DFT results

crystal & system & theory & remark & result \\
\hline
α-quartz SiO$_{2}$(10$\bar{1}$0) with a vicinal silanol density of 7.6 nm⁻² & band of the antisymmetric deformation of CH3 bonded to Si (6 modes per cell) at the reacting site after the step O-H* + SiMe3(NMe2) → O-SiMe3* + HNMe2, 1.3 nm² cell & rev-vdW-DF2 & such values missed their lab check in r2SCAN+rVV10; the product may have lower forms & harmonic wavenumber (intensity-weighted mean) 1414 cm-1 \\
hexagonal lanthana & Si$_{\mathrm{La}}$–Si$_{\mathrm{La}}$ complex, charge 0, C1 but nearly Cs symmetry, local vibrational mode: the 5th highest of 6, mainly a stretch of O-Si & r²SCAN & its lab check passed, but had no case like this & harmonic wavenumber 691 cm-1; harmonic wavenumber (³⁰Si in place of ²⁸Si at both of the defect's Si) 683 cm-1; harmonic wavenumber (¹⁸O in place of ¹⁶O at an O 1.72 Å from the defect's Si) 668 cm-1 \\
gallium nitride (GaN) & Mg$_{\mathrm{Ga}}$–Fe$_{\mathrm{Ga}}$ complex, charge 0, Cs symmetry, local vibrational mode: the highest of 3, mainly a stretch of N-Mg, in a phonon gap & r²SCAN & its lab check passed, but had no case like this & harmonic wavenumber 473 cm-1; harmonic wavenumber (²⁶Mg in place of ²⁴Mg at the defect's Mg) 470 cm-1; harmonic wavenumber (¹⁵N in place of ¹⁴N at an N 2.11 Å from the defect's Mg) 464 cm-1 \\
clean Ru(0001) surface & band of the skeletal bend at CH bonded to two C and Ru (mixed with the bend of CH bonded to two C and Ru; skeletal bend at Ru bonded to two C and 9 Ru; the higher in wavenumber of 2 such; one mode per cell) at the reacting site after the step C5H5* → C5H4* + H* (earlier: Cp is adsorbed alone), 1.0 nm² cell & PBEsol & such values missed their lab check in r2SCAN+rVV10; the product may have lower forms & harmonic wavenumber 749 cm-1 \\
β-Si3N4(0001) with 6.0 NH2 and 6.0 NH per nm² & band of the antisymmetric N-H stretch of weakly hydrogen-bonded NH2 bonded to Si (4 modes per cell) at the reacting site before the step N-H* + HfCl4 → N-HfCl3* + HCl, 1.5 nm² cell & r2SCAN+rVV10 & such values missed their lab check in r2SCAN+rVV10 & harmonic wavenumber (intensity-weighted mean) 3600 cm-1; harmonic wavenumber with D in place of H 2654 cm-1 \\
clean Ir(111) surface & band of the skeletal bend at CH bonded to two C and Ir (mixed with the symmetric Ir-C stretch of CH bonded to two C and Ir; the 4th highest in wavenumber of 4 such; 2 modes per cell) at the reacting site after the step RuCp2 → Ru(C5H5)* + C5H5*, 1.0 nm² cell & rev-vdW-DF2 & such values missed their lab check in r2SCAN+rVV10; the product may have lower forms & harmonic wavenumber (intensity-weighted mean) 413 cm-1 \\
otherwise hydrogen-covered silicon (110) face & band of the Si-H stretch of SiH bonded to Ge and two Si (one mode per cell) beside the reacting site before the step GeH4(g) → GeH3* + H* (at two bonded surface atoms (bare Ge and bare Ge)), 1.3 nm² cell & r2SCAN+rVV10 & - & harmonic wavenumber 2129 cm-1; anharmonic wavenumber (Morse estimate) 2048 cm-1; harmonic wavenumber with D in place of H 1531 cm-1 \\
4H-silicon carbide & F$_{\mathrm{i}}$–Mg$_{\mathrm{Si}}$ complex, 4H polytype, charge -1, C1 but nearly Cs symmetry, local vibrational mode: the 2nd highest of 6 found about its light atoms, mostly of atoms other than the defect's F and Mg & r²SCAN & the structure changed as it relaxed; further local modes may be missing; may lie within the host's longitudinal optical band & harmonic wavenumber 995 cm-1; harmonic wavenumber (¹³C in place of ¹²C at a C 2.08 Å from the defect's Mg) 976 cm-1 \\